Simulation summary

pristine (010) facet of Pnma NiSi (smallest lattice constant b), surface Ni atom (bonded to 4 Si, and to S of the adsorbate; 0.1 Å above the adsorbate-free surface's top heavy atom) beside reacted SOCl2 (split into OS (on Ni and Si) and 2 × Cl (on Si)), coverage 0.89 per nm² by r2SCAN ΔSCF on r2SCAN+rVV10 geometries (remark: its lab check passed, but had no case like this; the thin slab distorts; the surface is metastable, as it has a lower form; other products may be lower) => core-level Ni 2p3/2 binding-energy shift (relative to the substrate's own line) -0.74 eV, initial-state part of the Ni 2p3/2 shift (relative to the substrate's own line) -0.67 eV, final-state (screening) part of the Ni 2p3/2 shift (relative to the substrate's own line) -0.07 eV